{"formula": "ferroelectric orthorhombic hafnium dioxide", "case": "carbon-for-oxygen substitution complexed with a hydrogen interstitial (C_{O}–H_{i}), energetically preferred configuration in each charge state", "xc": "HSE06", "remark": "its two charges lie on unlike sites or axes; not checked against measurements", "E(+1/-1) - E_VBM [eV]": 2.94, "d(ET − EV)/dp, +1/-1 level [meV/GPa]": 3, "d(EC − ET)/dp, +1/-1 level [meV/GPa]": 6}
{"formula": "4H-silicon carbide", "case": "beryllium-for-carbon substitution (BeC), C(k) site, total magnetization 1 μ_B (q = -1) and 0 μ_B (q = -2)", "xc": "HSE06", "remark": "the same atoms are lower as another defect", "E(-1/-2) - E_VBM [eV]": 2.22, "E_CBM - E(-1/-2) [eV]": 0.92, "experimental value": "SiC (phase not stated): defect level above the valence band 0.6 eV (for Be, acceptor, second of two levels, simplified model analysis, Hall measurements), defect level above the valence band 0.42 eV (for Be, Hall mobility, acceptor, one of two levels of double acceptor, simplified analysis, Hall measurements)"}